DFT results

At the harmonic transition-state theory on RPBE//rev-vdW-DF2 level, the reaction Ru(acac)3* + O* → Ru(acac)2* + CH3C(O)2CHC(CH3)O* on Ru(10-15) precovered with 5.9 O per nm² (1.69 nm² cell, acac: acetylacetonate) (remark: the layer rearranges into a higher form than its reference, and a lower one may exist; the search may have missed a lower arrangement of the layer; the barrier may be too low, as DFT didn't follow the whole path; DFT didn't follow the whole path; may be too fast, as any rise to the separated fragments isn't counted) shows a log10 of the forward rate coefficient in s⁻¹ per surface site at 200 °C, for unit coverages of the reactants of -9.3, a log10 of the forward rate coefficient in s⁻¹ per surface site at 300 °C, for unit coverages of the reactants of -5.5 and a log10 of the forward rate coefficient in s⁻¹ per surface site at 400 °C, for unit coverages of the reactants of -2.9.

According to harmonic transition-state theory on r2SCAN+rVV10//rev-vdW-DF2, the surface reaction Ir(CH₂CHCH₂)(CO)₃_ads → Ir(CH₂CCH₂)(CO)₃_ads + H_ads on Ir(211) with 7.7 × 10¹⁴ cm⁻² of preadsorbed NH (in-plane cell area 1.82 nm²) (remark: the same calculation in rev-vdW-DF2 missed its lab check on clean surfaces' barriers; an adsorbed state may be short-lived; it may split as it lands; the barrier may be far too high, as the path may not begin at the reactant's lowest pose; may be too fast, as any rise to the separated fragments isn't counted) has a 200 °C forward rate constant, log10(k/s⁻¹) of 8.5, a 300 °C forward rate constant, log10(k/s⁻¹) of 9.3 and a 400 °C forward rate constant, log10(k/s⁻¹) of 9.9.